Computed values

α-Al2O3 in R-3c, Tc on Al's site, charge +1, spin 3/2, about C3 symmetry, nucleus: Tc with 6 O at 1.96 to 2.00 Å, part of the defect and with the most spin
functional: HSE06 hybrid DFT
remark: transition-metal guests' couplings missed their lab check; the orbital term is left out, and may be large
isotropic ⁹⁹Tc hyperfine coupling a: -343 MHz
⁹⁹Tc dipolar hyperfine constant b (A∥ = a + 2b): 2.01 MHz